First-principles data

[r2SCAN meta-GGA] ScGa3B3 (space group No. 160): calculated energy band gap = 0.00 eV